crystal & space group & system & functional & remark & ⁹¹Zr hyperfine interaction tensor eigenvalue closest to zero [MHz] & ⁹¹Zr principal hyperfine coupling constant of intermediate magnitude [MHz] & A(⁹¹Zr) principal value (largest in magnitude) [MHz] \\
\hline
monoclinic ZrO2 & P21/c & vacancy of O, charge -1, spin 1/2, on the O site with 4 Zr at a mean 2.21 Å, about C1 symmetry, nucleus: Zr with 6 O at 2.10 to 2.29 Å, with the most spin & DFT-HSE06 & hardly checked against measurements for such a metal; much of the isotropic part may be the PAW potential's error; the isotropic part is numerically unsure by about 3 MHz; the orbital term is left out, and may be large; the isotropic part lacks core polarization & 14.8 & 33.6 & 47.1 \\